Simulation summary

| Compound | Symmetry | Method | E_VBM − E_VBM(opposite spin) [eV] | CBM offset between the two spin channels [eV] |
|---|---|---|---|---|
| Mo2NCl7 | P-1, No. 2 | r²SCAN+U+rVV10 | 0.81 | 0.62 |
| Na4LaCe3S8 | R-3m, No. 166 | r2SCAN meta-GGA | 0.03 | 0.05 |